Crystal	Symmetry	Case	Method	Remark	Result
Si	Fd-3m, #227	Cr interstitial at the perfect screw dislocation, Burgers vector 1/2⟨110⟩, line along ⟨110⟩, core structure: glide set, reconstructed with a double period, one defect per 15.4 Å of line	DFT-r2SCAN	this method missed its lab check; the clean core has a lower form, which was corrected for	defect–dislocation interaction energy at defect charge q = +1, with attraction counted as positive 0.67 eV; defect–dislocation interaction energy at defect charge q = 0, with attraction counted as positive 1.00 eV
GaN	P63mc, #186	substitutional Cr on the Ga site at a mixed-type threading dislocation with b = a + c, slip vector 1/3⟨11-23⟩, slip plane (1-100), line sense [0001], minimum-energy core found, single defect in a cell 10.4 Å long along the line	HSE06 on r2SCAN geometries	the same calculation in r2SCAN missed its lab check in Si; may not be converged with the cell's size	segregation energy from the bulk (charge state +1) to the dislocation core (charge state 0), Fermi level at mid-gap, sign chosen so that positive means attraction 1.03 eV; defect–dislocation interaction energy at defect charge q = 0, with attraction counted as positive 1.43 eV
SiC	P63mc	interstitial Si at the C core of the basal 30° Shockley partial, 4H polytype, Burgers vector 1/3⟨1-100⟩, line along ⟨11-20⟩, glide plane (0001), core structure: glide set, with its core atoms paired along the line, one defect per 12.3 Å of line	DFT-r2SCAN	this method missed its lab check in Si; the core shifts or is rebuilt, so it depends on the defects' spacing	defect–dislocation binding energy at E_F = E_V + 0.44 eV, positive for attraction 5.45 eV; defect–dislocation binding energy at E_F = E_V + 1.85 eV, positive for attraction 7.22 eV
Mo	Im-3m, #229	C interstitial at the 1/2⟨111⟩ screw dislocation, dislocation with b = 1/2⟨111⟩ lying along ⟨111⟩, defect–image distance 8.1 Å along the line	r2SCAN on PBEsol geometries	this method missed its lab check in other metals	binding energy to the dislocation (positive = attractive) 1.34 eV
W	Im-3m, #229	W-site Mn impurity at the edge dislocation (b = 1/2⟨111⟩), b = 1/2⟨111⟩, line direction ⟨112⟩, slip plane (110), defect spacing of 7.7 Å along the line	DFT-PBEsol	the same calculation in r2SCAN missed its lab check	binding energy to the dislocation (positive = attractive) 1.37 eV
GaAs	F-43m, #216	substitutional Fe on the Ga site at the Ga-core 90° Shockley partial, Burgers vector 1/6⟨112⟩, line along ⟨110⟩, glide plane (111), core structure: glide set, with the double-period reconstruction, one defect per 16.0 Å of line	DFT-r2SCAN	this method missed its lab check in Si; includes the potential of a charged line, which depends on the cell	defect–dislocation binding energy at E_F = E_V + 0.21 eV, positive for attraction 0.52 eV; defect–dislocation binding energy at E_F = E_V + 0.82 eV, positive for attraction 0.09 eV
Cu	Fm-3m, #225	vacant Cu lattice site at the 1/2⟨110⟩ 60° dislocation, b = 1/2⟨110⟩, line direction ⟨110⟩, slip plane (111), defect spacing of 7.6 Å along the line	DFT-PBEsol	the same calculation in r2SCAN missed its lab check	binding energy to the dislocation (positive = attractive) 0.34 eV
Ir	Fm-3m, #225	interstitial fluorine atom at the 1/2⟨110⟩ edge dislocation, b = 1/2⟨110⟩, line direction ⟨112⟩, slip plane (111), defect spacing of 9.4 Å along the line	DFT-PBEsol	the same calculation in r2SCAN missed its lab check in other metals	binding energy to the dislocation (positive = attractive) 3.79 eV